Q: What does r2SCAN+rVV10//rev-vdW-DF2 give for cyclo[C(C(C)(CH3))CCC(CH)CHCH]_ad + O_ad → cyclo[C(C(C)(CH3))CCC(C)CHCH]_ad + OH_ad on the (0001) surface of Ru (remark: the same calculation in rev-vdW-DF2 missed its lab check)?
A: The E_a relative to separately adsorbed reactants is 1.84 eV.

Task: estimate the RPBE//rev-vdW-DF2 result for the reaction CH3OH* + F* → CH3O* + HF* on Mo(321).
Answer: E_a relative to separately adsorbed reactants 0.78 eV